Computed values

According to TM, barium platinum ruthenium germanide (BaPtRuGe<sub>2</sub>) [I-4m2, tetragonal] has a density of states within about 0.4 eV of the Fermi energy of 0.349 states/eV per atom. At the DFT-PBEsol level, intermetallic NbMoWAl [P4/mmm, tetragonal] (superlattice with 2/2 periodicity) shows a density of states within about 0.4 eV of the Fermi energy of 0.833 states/eV per atom. According to DFT-r2SCAN, intermetallic MoWCoNi [P4/nmm, tetragonal] (superlattice with 1/1 periodicity) has a density of states within about 0.4 eV of the Fermi energy of 0.663 states/eV per atom, a spin polarization around the Fermi energy of 25.10 % and a largest on-site spin moment of 1.292 μ_B. At the TASK level, intermetallic MoCo<sub>3</sub>Pt<sub>4</sub> [I4/mmm, tetragonal] (remark: doubtful) shows a density of states within about 0.4 eV of the Fermi energy of 0.825 states/eV per atom, a spin polarization around the Fermi energy of -56.40 % and a largest on-site spin moment of 2.264 μ_B. According to DFT-HSE06, intermetallic CoRuCuAl<sub>2</sub> [P4mm, tetragonal] (superlattice with 1/1 periodicity) has a density of states within about 0.4 eV of the Fermi energy of 0.471 states/eV per atom. According to vdW-DF3-opt1, BCW [P2/c, monoclinic] (superlattice with 2/2 periodicity) has a density of states within about 0.4 eV of the Fermi energy of 0.336 states/eV per atom. At the v2-sregTM level, lanthanum iron ruthenium germanide (La<sub>2</sub>FeRuGe<sub>2</sub>) [P-4m2, tetragonal] (superlattice with 1/1 periodicity) shows a density of states within about 0.4 eV of the Fermi energy of 0.800 states/eV per atom. According to DFT-r2SCAN, intermetallic Nb<sub>2</sub>MoCu [P4/mmm, tetragonal] has a density of states within about 0.4 eV of the Fermi energy of 0.744 states/eV per atom. At the WC level, zirconium titanium germanide (ZrTiGe) [P4/nmm, tetragonal] shows a density of states within about 0.4 eV of the Fermi energy of 0.835 states/eV per atom. According to DFT-r2SCAN, intermetallic GdYIn<sub>2</sub>Al<sub>4</sub> [P4/mmm, tetragonal] (superlattice with 1/1 periodicity) has a density of states within about 0.4 eV of the Fermi energy of 0.339 states/eV per atom, a spin polarization around the Fermi energy of -8.16 % and a largest on-site spin moment of 6.853 μ_B. At the DFT-PBEsol level, SrAgAu4 [P-6m2] shows a density of states within about 0.4 eV of the Fermi energy of 0.361 states/eV per atom. At the DFT-HSE06 level, intermetallic Zr<sub>2</sub>Al<sub>3</sub> [Fdd2, orthorhombic] shows a density of states within about 0.4 eV of the Fermi energy of 0.409 states/eV per atom. At the TM level, intermetallic TaCo<sub>2</sub> [Fd-3m, cubic] shows a density of states within about 0.4 eV of the Fermi energy of 1.351 states/eV per atom, a spin polarization around the Fermi energy of -15.78 % and a largest on-site spin moment of 0.364 μ_B. According to DFT-HSE06, intermetallic BaSrCaMg [P4mm, tetragonal] (superlattice with 1/1 periodicity) has a density of states within about 0.4 eV of the Fermi energy of 0.941 states/eV per atom and a maximum phonon frequency at Γ (simulation cell) of 159.2 cm⁻¹. At the rVV10 level, C49 titanium disilicide [Cmcm, orthorhombic] shows a density of states within about 0.4 eV of the Fermi energy of 0.293 states/eV per atom. At the AM05 level, intermetallic Ti<sub>4</sub>MnCr [Cmmm, orthorhombic] (superlattice with 1/1 periodicity) shows a density of states within about 0.4 eV of the Fermi energy of 1.531 states/eV per atom. At the r2SCAN+rVV10 level, LaAgIn3 [I4mm] shows a density of states within about 0.4 eV of the Fermi energy of 0.309 states/eV per atom. According to rSCAN, IrSnPb [P4/nmm] (1 + 1 superlattice) has a density of states within about 0.4 eV of the Fermi energy of 0.410 states/eV per atom. At the DFT-r2SCAN level, intermetallic UCo<sub>4</sub>Sn [F-43m, cubic] shows a density of states within about 0.4 eV of the Fermi energy of 1.170 states/eV per atom. At the DFT-PBEsol level, tantalum iron phosphide (Ta<sub>4</sub>FeP) [P4/mcc, tetragonal] shows a density of states within about 0.4 eV of the Fermi energy of 0.847 states/eV per atom. At the AM05 level, intermetallic Au<sub>2</sub>InSn [P-6m2, hexagonal] (superlattice with 1/1 periodicity) shows a density of states within about 0.4 eV of the Fermi energy of 0.328 states/eV per atom. According to DFT-r2SCAN, F<sub>4</sub>MnO<sub>2</sub>Ta [P4/mmm, tetragonal] (superlattice with 2/2 periodicity) (remark: not the ground state) has a density of states within about 0.4 eV of the Fermi energy of 0.221 states/eV per atom, a spin polarization around the Fermi energy of 64.46 % and a largest on-site spin moment of 3.477 μ_B. At the vdW-DF2 level, hafnium indium nitride (Hf<sub>2</sub>InN) [R-3m, rhombohedral] shows a density of states within about 0.4 eV of the Fermi energy of 0.370 states/eV per atom. At the OFR2 level, RhLiZnGa [Pm] (1 + 1 superlattice) shows a density of states within about 0.4 eV of the Fermi energy of 0.297 states/eV per atom.